{"formula": "C6Al2Cl10N2S4", "sg": "No. 2", "xc": "LDA", "mean electron mass [electron masses]": 1.47}
{"formula": "36H-SiC", "case": "+4.5% [0001] uniaxial strain", "measured": "unstrained SiC (alpha, wurtzite, P63mc): electron mass = 0.6 m_e (300 K)", "xc": "HSE06", "mean electron mass [electron masses]": 0.56}
{"formula": "rubidium potassium lead arsenide RbKPb2As2", "sg": "No. 156", "xc": "r2SCAN+SOC", "mean electron mass [electron masses]": 0.31}
{"formula": "MgAu2SiS2Se2", "sg": "C2", "xc": "r²SCAN", "mean electron mass [electron masses]": 0.56}